Simulation summary

| formula | symmetry | method | result |
|---|---|---|---|
| YAuOS | Cmme | HSE06 | ρ$_{calc}$ 7.858 g/cc; average nearest-neighbor distance 2.317 angstrom; lattice constant a 5.575 angstrom; b-axis lattice constant 5.604 angstrom; lattice parameter c 9.034 angstrom; average distance from the S site to its 2 nearest neighbors 2.386 angstrom |
| PtPd$_2$Mg | P4/mmm | r2SCAN | ρ$_{calc}$ 11.81 g/cc; average nearest-neighbor distance 2.772 angstrom; lattice constant a 3.954 angstrom; lattice parameter c 3.887 angstrom; average distance from the Mg site to its 12 nearest neighbors 2.780 angstrom |
| YTeF | P4/nmm | PBEsol | ρ$_{calc}$ 6.559 g/cc; average nearest-neighbor distance 2.679 angstrom; lattice constant a 4.008 angstrom; lattice parameter c 7.423 angstrom; average distance from the Y site to its 4 nearest neighbors 2.476 angstrom |
| Ti$_2$V$_2$C$_3$ | R3m | r2SCAN | ρ$_{calc}$ 5.210 g/cc; average nearest-neighbor distance 2.052 angstrom; lattice constant a 3.009 angstrom; lattice parameter c 28.48 angstrom; first-shell ⟨d⟩ at the Ti site 2.145 angstrom |